Simulation summary

## CsLiSe [P4/nmm]
r2SCAN results
theoretical density: 4.161 g/cm^3
mean nearest-neighbour distance: 2.989 Å
cell parameter a: 4.680 Å
cell length c: 7.972 Å
mean distance d_avg of the 9 nearest atoms from the Cs site: 3.632 Å

## InGa2P3 [I-4m2], +1.2% biaxial strain in the (001) plane
r2SCAN results
calculated min. direct gap: 1.549 eV

## TeO2 [C2], +3% biaxial strain in the (100) plane
r2SCAN results
b lattice parameter: 4.798 Å
cell length c: 5.523 Å
theoretical density: 5.393 g/cm^3
mean nearest-neighbour distance: 1.886 Å
maximum first-shell bond length around tellurium: 1.981 Å
perpendicular strain ε⊥ along the (100) normal: -2.947 %
measured: unstrained TeO2 (phase not stated): density 5.91 g/cm³ (one of two forms listed, form not named)

## Nb3Te2 [I4/mmm], +1% biaxial strain in the (001) plane
MN15-L results
DOS within ~0.2 eV of EF: 0.486 states/eV per atom